Simulation summary

W<sub>2</sub>OsB<sub>2</sub> (Immm) | DFT (r2SCAN) | calculated density 17.05 g/cm³ | energy above the convex hull of competing phases 69 meV/atom | crystal binding energy relative to isolated atoms 7.52 eV/atom | total density of states (TDOS) at E<sub>F</sub> 0.36 per eV per atom
NaFeF<sub>3</sub> (Pnma) | DFT (r2SCAN) | calculated density 3.75 g/cm³ | energy above the convex hull of competing phases 27 meV/atom | crystal binding energy relative to isolated atoms 4.30 eV/atom
AgTaCl7 (P-1) | r2SCAN+rVV10 | calculated density 3.65 g/cm³ | energy above the convex hull of competing phases 23 meV/atom | crystal binding energy relative to isolated atoms 3.57 eV/atom
Cs2Hg3S4 (C2/c), no spin | r2SCAN+rVV10 | calculated density 6.12 g/cm³ | crystal binding energy relative to isolated atoms 2.49 eV/atom
Ra2FeRuO6 (P-6m2) | r2SCAN+U | calculated density 8.09 g/cm³ | energy above the convex hull of competing phases -29 meV/atom
double perovskite Ba<sub>2</sub>YRuO<sub>6</sub> | r2SCAN+rVV10 | calculated density 6.45 g/cm³ | energy above the convex hull of competing phases -75 meV/atom | crystal binding energy relative to isolated atoms 6.08 eV/atom
IrBi2 (#162) | DFT (r2SCAN) | calculated density 12.97 g/cm³ | energy above the convex hull of competing phases 100 meV/atom | crystal binding energy relative to isolated atoms 3.85 eV/atom | total density of states (TDOS) at E<sub>F</sub> 0.54 per eV per atom
TlPbBrCl2 (Cmcm) | r2SCAN+rVV10 | calculated density 6.01 g/cm³ | energy above the convex hull of competing phases 41 meV/atom | crystal binding energy relative to isolated atoms 3.14 eV/atom
Sc<sub>3</sub>Ni (P6<sub>3</sub>22) | DFT-PBE | calculated density 3.54 g/cm³ | crystal binding energy relative to isolated atoms 4.38 eV/atom | total density of states (TDOS) at E<sub>F</sub> 1.33 per eV per atom
NbW<sub>2</sub>Os (P4<sub>2</sub>/mmc) | DFT (r2SCAN) | calculated density 16.91 g/cm³ | energy above the convex hull of competing phases 42 meV/atom | crystal binding energy relative to isolated atoms 7.71 eV/atom | total density of states (TDOS) at E<sub>F</sub> 0.84 per eV per atom
NbTeI<sub>3</sub> (P2/c) | r2SCAN+D3 | calculated density 5.56 g/cm³ | energy above the convex hull of competing phases -18 meV/atom
MnFe<sub>2</sub>O<sub>6</sub> (P312) | r2SCAN+U | calculated density 5.09 g/cm³ | energy above the convex hull of competing phases 117 meV/atom
NH<sub>3</sub>Se<sub>2</sub>Br<sub>2</sub> (P-1) | r2SCAN+D4 | calculated density 3.80 g/cm³ | energy above the convex hull of competing phases 121 meV/atom
Cs<sub>3</sub>ThO<sub>3</sub>I (P6<sub>3</sub>/m) | DFT (r2SCAN) | calculated density 4.54 g/cm³ | energy above the convex hull of competing phases 133 meV/atom | crystal binding energy relative to isolated atoms 4.57 eV/atom
TaW<sub>3</sub>C (P4/nmm) | DFT (r2SCAN) | calculated density 17.60 g/cm³ | energy above the convex hull of competing phases -1 meV/atom | crystal binding energy relative to isolated atoms 8.17 eV/atom | total density of states (TDOS) at E<sub>F</sub> 0.36 per eV per atom
W3Ni3C (Fd-3m) | r2SCAN+rVV10 | calculated density 14.84 g/cm³ | energy above the convex hull of competing phases 76 meV/atom | crystal binding energy relative to isolated atoms 6.83 eV/atom | total density of states (TDOS) at E<sub>F</sub> 0.87 per eV per atom
Ag(AsF<sub>6</sub>)F (Imma) | DFT (r2SCAN) | calculated density 3.81 g/cm³ | energy above the convex hull of competing phases -14 meV/atom | crystal binding energy relative to isolated atoms 3.29 eV/atom
ScCrF<sub>6</sub> (Fm-3m) | DFT (r2SCAN) | calculated density 2.92 g/cm³ | energy above the convex hull of competing phases 4 meV/atom | crystal binding energy relative to isolated atoms 5.27 eV/atom
CrAsS<sub>4</sub> (C2/m) | DFT-PBE | calculated density 2.84 g/cm³ | energy above the convex hull of competing phases 118 meV/atom | crystal binding energy relative to isolated atoms 3.50 eV/atom
Tl<sub>5</sub>Te<sub>2</sub>Cl (I4/mcm) | DFT (r2SCAN) | calculated density 8.16 g/cm³ | crystal binding energy relative to isolated atoms 2.59 eV/atom
LiMgAlAs<sub>2</sub> (P3m1) | DFT-PBE | calculated density 3.50 g/cm³ | energy above the convex hull of competing phases 79 meV/atom | crystal binding energy relative to isolated atoms 3.06 eV/atom
BaUTiO<sub>6</sub> (P4/nmm) | r2SCAN+U | calculated density 6.19 g/cm³ | energy above the convex hull of competing phases 84 meV/atom
MgBe<sub>2</sub>S<sub>4</sub> (P2<sub>1</sub>/c) | DFT (r2SCAN) | calculated density 2.37 g/cm³ | energy above the convex hull of competing phases 68 meV/atom | crystal binding energy relative to isolated atoms 4.13 eV/atom
α-BaZn<sub>2</sub>As<sub>2</sub> (Pnma) | DFT-PBE | calculated density 5.85 g/cm³ | energy above the convex hull of competing phases -96 meV/atom | crystal binding energy relative to isolated atoms 2.70 eV/atom
MgPdH<sub>6</sub> (Fm-3m) | DFT (r2SCAN) | calculated density 2.61 g/cm³ | energy above the convex hull of competing phases 258 meV/atom | crystal binding energy relative to isolated atoms 2.40 eV/atom
PbMnTeO6 (P312) | DFT (r2SCAN) | calculated density 6.59 g/cm³ | energy above the convex hull of competing phases -51 meV/atom | crystal binding energy relative to isolated atoms 4.33 eV/atom; vs experimental value: PbMnTeO6 (kuranakhite): density 6.71 g/cm³
MgZnBe4N4 (R-3m) | DFT-PBE | calculated density 3.61 g/cm³ | energy above the convex hull of competing phases 69 meV/atom | crystal binding energy relative to isolated atoms 4.66 eV/atom
Ba<sub>3</sub>Al<sub>2</sub>O<sub>5</sub>Cl<sub>2</sub> (I4/mmm) | DFT (r2SCAN) | calculated density 5.17 g/cm³ | energy above the convex hull of competing phases 167 meV/atom | crystal binding energy relative to isolated atoms 5.53 eV/atom
Ti3Sn (Pm-3n) | DFT (r2SCAN) | calculated density 5.96 g/cm³ | energy above the convex hull of competing phases -55 meV/atom | crystal binding energy relative to isolated atoms 4.67 eV/atom | total density of states (TDOS) at E<sub>F</sub> 0.61 per eV per atom; vs experimental value: Ti3Sn (P63/mmc): density 6 g/cm³
Ir4PtB2 (R-3m) | DFT (r2SCAN) | calculated density 18.95 g/cm³ | crystal binding energy relative to isolated atoms 6.77 eV/atom | total density of states (TDOS) at E<sub>F</sub> 0.698 per eV per atom
TaBe<sub>2</sub>B<sub>5</sub> (P-4m2) | DFT (r2SCAN) | calculated density 6.87 g/cm³ | crystal binding energy relative to isolated atoms 5.79 eV/atom | total density of states (TDOS) at E<sub>F</sub> 0.15 per eV per atom
CaRhAl<sub>4</sub>Si<sub>2</sub> (P4/mmm) | DFT (r2SCAN) | calculated density 3.59 g/cm³ | energy above the convex hull of competing phases -14 meV/atom | crystal binding energy relative to isolated atoms 4.47 eV/atom | total density of states (TDOS) at E<sub>F</sub> 0.16 per eV per atom